Calculated properties

Rh(111) slab, initially bare, with H surface coverage of 16.1 atoms per square nanometre, reaction 1/2 H2(g) → H(surface), 0.75 nm² cell by rev-vdW-DF2//r²SCAN+rVV10 (remark: r2SCAN+rVV10 missed its lab check; r2SCAN+rVV10's magnetism here may be an artefact) → mean reaction energy (from zero up to this coverage) -0.48 eV, mean reaction energy (from 12.1 per nm² up to this coverage) -0.42 eV
CO on the bare (111) surface of bixbyite Y2O3, coverage 0.52 per nm², intact by r²SCAN+rVV10 → deformation energy of the surface 0.02 eV, deformation energy of the adsorbate 0.00 eV, interaction energy of the deformed adsorbate and surface -0.52 eV, nonlocal dispersion term of the adsorption energy -0.11 eV, zero-point energy change on adsorption 0.04 eV, highest harmonic wavenumber of the adsorbate 2162 cm-1
e + NFBr2 → Br + NFBr+ + 2e (dissociative ionization, gas phase) by r²SCAN-D4//ωB97X-D3(BJ) (remark: not checked against measurements) → thermochemical threshold energy at 0 K 11.51 eV
Ru(0001), with a quarter layer of O in hcp hollows (2×2), S atom (in SH; bonded to H, and to 3 Ru of the surface) of the adsorbed product of the step H2S → SH* + H* (H2S dissociates at a bond to H), coverage 0.99 per nm² by RPBE ΔSCF on r²SCAN+rVV10 geometries (remark: not checked against measurements; the product may have lower forms) → core-level S 2p3/2 binding-energy shift (relative to S bonded to 2 H in gaseous H2S, after adding the adsorbate-free surface's work function) -2.64 eV
wurtzite GaN with Zn on 8.33% of the cation sites and O on 8.33% of the anion sites, stress-free, one quasi-random Ga44Zn4N44O4 cell by r²SCAN+rVV10 (remark: this method missed its lab check) → optical permittivity perpendicular to c 5.31, optical permittivity along c 5.48
amorphous multicomponent oxide with In, Ga and Zn cations in a mole ratio of 5:1:3, O atom (bonded to 3 In and 1 Ga; 2.50 Å from the defect) at interstitial H (charge -1; as H on metal; nearest metals In at 1.9 Å, In at 2.1 Å, Ga at 2.2 Å, Zn at 3.0 Å and Zn at 3.1 Å) by r2SCAN meta-GGA (remark: not checked against measurements; a learned potential made the glass; usually not the lowest form at this charge; without the cell's charged background, about 0.2 eV higher per unit of positive charge; with the core hole its sign may differ) → initial-state O 1s binding-energy shift (relative to its element's mean in the defect-free film) 0.32 eV, initial-state O 1s binding-energy shift (relative to the same atom without the defect) -0.19 eV
HI bound to the (001) face of β-Mo2N terminated by both molybdenum and nitrogen by optB88-vdW//rev-vdW-DF2 (remark: the same calculation in rev-vdW-DF2 missed its lab check on binding energies) → harmonic free energy of adsorption at 10 Pa (200 °C) 0.24 eV, harmonic free energy of adsorption at 10 Pa (300 °C) 0.45 eV, harmonic free energy of adsorption at 10 Pa (400 °C) 0.67 eV
a-Ga-Zn-O (cation ratio Ga:Zn = 1:5), Zn atom (neighbours O at 1.85, 2.02 and 2.07 Å; H at 1.67 Å; nearest metal Ga at 2.75 Å; 1.67 Å from the defect) at interstitial H (charge 0; as H on metal; nearest metals Zn at 1.7 Å, Zn at 1.8 Å, Zn at 3.1 Å, Zn at 3.3 Å and Ga at 3.3 Å) by HSE06 on r²SCAN geometries (remark: a learned potential made the glass; the structure isn't a minimum in HSE06; the isotropic part lacks core polarization; this form is never the stable one in HSE06) → isotropic ⁶⁷Zn hyperfine coupling 3.4 MHz, principal ⁶⁷Zn hyperfine value (smallest in size) -1.4 MHz, principal ⁶⁷Zn hyperfine value (middle in size) -8.2 MHz, principal ⁶⁷Zn hyperfine value (largest in size) 19.9 MHz
α-cristobalite SiO2(101) with 4.9 single silanols per nm², reaction O-H* + SiH3(NiPr2) → O-SiH2(NiPr2)* + H2 (first ligand exchange), 1.63 nm² cell by HSE06-D3(BJ)//r²SCAN+rVV10 (remark: r2SCAN+rVV10 missed its lab check on barriers) → activation barrier (from the adsorbed state) 1.63 eV, transition-state energy (relative to the separated reactants) 0.76 eV, reverse barrier (from the adsorbed products) 2.29 eV, overall barrier (largest rise from any state to a later one, desorption included) 1.63 eV
pristine cobalt (0001) substrate, Cl atom (bonded to 3 Co of the surface; one of 2 alike) of reacted MoOCl4 (split into Cl2MoO (on Co) and 2 × Cl (on Co)), coverage 1.19 per nm² by PBEsol ΔSCF on r²SCAN+rVV10 geometries (remark: not checked against measurements; other products may be lower) → core-level Cl 2p3/2 binding-energy shift (relative to Cl bonded to Mo in gaseous MoOCl4, after adding the adsorbate-free surface's work function) -2.08 eV
protonolysis reaction BBr3(g) + HCl(g) → BBr2Cl(g) + HBr(g) by PBE0-D3(BJ)//ωB97X-D3(BJ) (remark: the same calculation in ωB97M-V missed its lab check on activation energies) → activation enthalpy at 298 K (from separated reactants, singlet path) 65.6 kJ/mol
gaseous PH(tBu), name: (tert-butyl)hydridophosphorus by ωB97M-V//ωB97X-D3(BJ) → P 3p share of the orbital emptied by vertical ionization 93 %, root-mean-square radius of the orbital emptied by vertical ionization 1.6 Å